At the RPBE//r2SCAN+rVV10 level, the reaction H2O(g) → OH* + H* (dissociative adsorption; OH goes to the Si atom and H to the Ge atom) at neighbouring atoms of two dimers in one row (bare Si and bare Ge) on bare Si(001)-2×1 surface (in-plane supercell area 2.36 nm²) (remark: r2SCAN+rVV10 missed its lab check on barriers; the adsorbed state is at another site; the path was followed in a higher electronic state) shows an energy barrier measured from the adsorbed state of 0.57 eV.
At the PBEsol on rescaled r2SCAN geometries level, a free-standing 1.84 nm thick (010) film of NiSi (space group Pnma) (11 atomic layers, 300 K, current along [100]) (remark: not checked against measurements) shows a Sharvin conductance per width G_Sh/W at a Fermi-level offset of -0.2 eV of 12.8 G₀/nm, a Sharvin conductance per width G_Sh/W at a Fermi-level offset of -0.1 eV of 13.3 G₀/nm, a Sharvin conductance per width G_Sh/W at a Fermi-level offset of +0.1 eV of 14.3 G₀/nm and a Sharvin conductance per width G_Sh/W at a Fermi-level offset of +0.2 eV of 14.0 G₀/nm.
According to PBEsol on rescaled r2SCAN geometries, a single O atom inserted into amorphous MoN (in one cell, at the most stable site, with nearby atoms Mo 2.10, Mo 2.12, Mo 2.21, Mo 2.25, Mo 2.37 Å away, without zero-point energy) (remark: not checked against measurements; a most stable site has a host atom moved to another place, and a lower one may have been missed; a learned potential made the glass) has a lowest site solution energy per atom referenced to gaseous O2 in its triplet state of -3.10 eV.
According to DFT (r2SCAN), the vacancy-aluminum pair (VO–AlSi) in sinoite (N2OSi2) (defect charge of +1) (remark: such values missed their lab check; the frozen core may make Si's shifts 10 to 20% too large) has an initial-state Si 2p core-level binding energy shift relative to the pristine crystal for an atom 3.9 Å from the defect center of 0.85 eV, an initial-state chemical shift of the Si 2p binding energy with respect to the defect-free host, averaged over 2 atoms located 4.7 Å from the center of the defect of 0.86 eV and an initial-state Si 2p core-level binding energy shift relative to the pristine crystal for an atom 4.9 Å from the defect center of 0.83 eV.
At the harmonic transition-state theory on optB88-vdW//rev-vdW-DF2 level, SiH2I_ads → SiHI_ads + H_ads on silicon-terminated NbSi2(10-12) (remark: the same calculation in rev-vdW-DF2 missed its lab check on barriers; further bonds break past the saddle) shows a log10 of the reverse rate coefficient in s⁻¹ per surface site at 300 °C, for unit coverages of the reacting species of 9.5.
At the ωB97M-V//ωB97X-D3(BJ) level, the gas-phase EI fragmentation pathway NClBr2 + e⁻ → NClBr + Br⁺ + 2e⁻ (remark: not checked against measurements) shows a 0 K thermochemical threshold energy of 12.74 eV.
According to harmonic transition-state theory on r2SCAN+rVV10//rev-vdW-DF2, SiHCl3* → SiHCl2* + Cl* on Si-terminated TiSi(210) (b < c < a) (remark: the same calculation in rev-vdW-DF2 missed its lab check on barriers; the barrier may be too low, as DFT didn't follow the whole path) has a log₁₀ of the forward rate constant k_f (s⁻¹) at 200 °C of 9.4, a log₁₀ of the forward rate constant k_f (s⁻¹) at 300 °C of 10.0, a log₁₀ of the forward rate constant k_f (s⁻¹) at 400 °C of 10.4, a log10 of the reverse rate coefficient in s⁻¹ per surface site at 300 °C, for unit coverages of the reacting species of 4.6 and a log10 of the reactive sticking probability at 300 °C of 0.0.
According to rev-vdW-DF2, SiMe2Cl2 adsorbed on bare TiN(100) (not dissociated, surface concentration 0.86E14 cm-2) (remark: partly dissociated, with a bond stretched by over 18%; at best metastable, as a reacted form is lower in r2SCAN+rVV10) has a minimum Cl-Ti distance between adsorbate Cl and surface Ti of 2.51 angstrom.